Calculated properties

Crystal & System & Method & Remark & 0 K thermochemical threshold energy [eV] \\
\hline
the gas-phase ion-pair formation e⁻ + SnF(NH2)2 → Sn(NH2)2⁺ + F⁻ + e⁻ & - & PBE0-D3(BJ)//ωB97X-D3(BJ) & not checked against measurements & 8.28 \\
gas-phase negative ion formation via e⁻ + TaH$_{2}$Cl$_{3}$ → TaHCl$_{3}$ + H⁻ & - & CCSD(T)//ωB97X-D3(BJ) & not checked against measurements & 1.85 \\
gas-phase EI fragmentation pathway ZnCl(OH) + e⁻ → Zn(OH) + Cl⁺ + 2e⁻ & - & CCSD(T)//ωB97X-D3(BJ) & not checked against measurements & 17.46 \\
gas-phase dissociative ionization e⁻ + SiF3(dmae) → SiF2(dmae)⁺ + F + 2 e⁻ & dmae: 2-dimethylaminoethoxo & PBE0-D3(BJ)//ωB97X-D3(BJ) & not checked against measurements & 11.45 \\
gas-phase negative ion formation via e⁻ + SiCl$_{2}$(OH)$_{2}$ → SiCl(OH)$_{2}$ + Cl⁻ & - & ωB97M-V//ωB97X-D3(BJ) & not checked against measurements & 1.41 \\
ion-pair dissociation of gaseous Ge(OH) into Ge⁺ and OH⁻ by electron impact & - & r2SCAN-D4//ωB97X-D3(BJ) & not checked against measurements & 10.57 \\
reaction CH3CHFCH3(g) + e⁻ → CH3CFCH3⁻(g) + H(g) & parent molecule: 2-fluoropropane & B2GP-PLYP-D3(BJ)//ωB97X-D3(BJ) & not checked against measurements & 3.98 \\
the gas-phase ion-pair formation e⁻ + AlF(OH) → Al(OH)⁺ + F⁻ + e⁻ & - & PBE0-D3(BJ)//ωB97X-D3(BJ) & not checked against measurements & 10.27 \\
gas-phase dissociative ionization e⁻ + HfMe(NMe2) → HfMe + NMe2⁺ + 2 e⁻ & - & CCSD(T)//ωB97X-D3(BJ) & not checked against measurements; the spin-orbit correction may lower a closed shell slightly too much; a ground state's spin is unsure; the ion is taken intact, though it has a lower isomer & 13.04 \\
gas-phase dissociative electron attachment e⁻ + EtNH2 → C2H5⁻ + NH2 & parent molecule: ethylamine & ωB97M-V//ωB97X-D3(BJ) & not checked against measurements & 3.84 \\
formation of the CO⁺/SnF$_{4}$⁻ ion pair in electron collisions with free SnF$_{4}$(CO) molecules & - & ωB97M-V//ωB97X-D3(BJ) & not checked against measurements & 11.98 \\
gas-phase ion-pair formation e⁻ + Hf(MeCp)2Me → Hf(MeCp)2⁺ + CH3⁻ + e⁻ & - & ωB97M-V//ωB97X-D3(BJ) & not checked against measurements & 8.37 \\
gas-phase dissociative electron attachment e⁻ + Ta(NtBu)(NH2)3 → Ta(NtBu)(NH2)2⁻ + NH2 & - & B2GP-PLYP-D3(BJ)//ωB97X-D3(BJ) & not checked against measurements & 3.87 \\
the gas-phase dissociative electron attachment e⁻ + InH3(NH3) → InH2(NH3) + H⁻ & - & r2SCAN-D4//ωB97X-D3(BJ) & not checked against measurements & 2.38 \\
electron ionization of gaseous WCl$_{5}$(SH) with neutral loss of WCl$_{5}$ to leave SH⁺ and 2 free electrons & - & B2GP-PLYP-D3(BJ)//ωB97X-D3(BJ) & not checked against measurements & 11.95 \\
gas-phase ion-pair formation e⁻ + NiF(acac) → NiF⁺ + acac⁻ + e⁻ & acac: acetylacetonato & B2GP-PLYP-D3(BJ)//ωB97X-D3(BJ) & not checked against measurements & 10.82 \\